r²SCAN gives Y5AgS8 in I-4 a conduction-band effective mass of 1.30 mₑ.

r2SCAN+rVV10 predicts that Ag2SiF7 in C2/c has a conduction-band effective mass of 4.00 mₑ.

r²SCAN gives Cs2ZnOs(CN)6 in Fm-3m a conduction-band effective mass of 4.20 mₑ.

r²SCAN predicts that Sr2Pt3O8 in R-3m has a conduction-band effective mass of 2.20 mₑ.